Computed values

When LaYNi8Ge2 in Immm is calculated with r2SCAN-L (remark: doubtful: it includes the strain energy of another functional's geometry), the energy of mixing from LaNi4Ge and YNi4Ge in the Cmmm structure is 1.655 meV/atom.